Calculated properties

ZrNi2In (P63/mmc) was studied in hybrid DFT (HSE06), where its calculated band gap equals 0.00 eV.
InGaAl2N4 (Cm) was studied in DFT (PBEsol), where its calculated band gap equals 1.69 eV.
Within hybrid DFT (HSE06), Cs2KRbCa4Sb4 (I4mm) is found to have a calculated band gap of 2.11 eV.
chalcopyrite copper gallium disulfide was studied in MS-B86bl, where its calculated band gap equals 1.10 eV. In experiments on it, the band gap is 2.38 eV (chalcopyrite, 298 K).
TiTaS3Se (P3m1) was studied in hybrid DFT (HSE06), where its calculated band gap equals 0.00 eV.
InB3As4 (Cm) was studied in HISS, where its calculated band gap equals 0.61 eV.
Within DFT-LDA, La3As2Te (Immm) is found to have a calculated band gap of 0.00 eV.
vanadium aluminum carbide MAX phase (-0.5% biaxial strain in the (11-20) plane) was studied in DFT-LDA, where its calculated band gap equals 0.00 eV. Experiment gives unstrained V2AlC (MAX phase, P63/mmc) a band gap of 0 eV (a metal, no gap).
Within DFT (r2SCAN), half-Heusler ZrNiGe (F-43m) (+3% biaxial strain in the (001) plane) is found to have a calculated band gap of 0.53 eV.
Within OFR2, BaZnGe (P63/mmc) is found to have a calculated band gap of 0.00 eV.
Within GW (G0W0@r²SCAN), BeHg2ZnTe4 (R3m) (+1.2% biaxial strain in the (10-10) plane) is found to have a calculated band gap of 0.70 eV.
Within DD-RSH-CAM, CdBiSbF8 (Cm) is found to have a calculated band gap of 7.59 eV.